First-principles data

triclinic Cs3Al3OSe4S (P-1), (1 0 0) surface plane by r²SCAN → E_vac − E_VBM 4.6 eV